crystal  space group  functional  result
HgCd2Se2Te  #8  r²SCANh+SOC  theoretical band gap 0.71 eV
ordered Ta0.5Nb0.5C  #187  HISS  volume 12.8 Å³ per atom